According to MACE-MPA-0 (machine-learned potential), a neutral C interstitial in SnSi5C6 [P3m1] (36-atom cell, from the pure elements) has a ΔE_f of 3.21 eV.

At the PBEsol+D3 level, a sheet of Al2SeS [R3m] (4 layers) (remark: doubtful) shows an EA of 4.27 eV.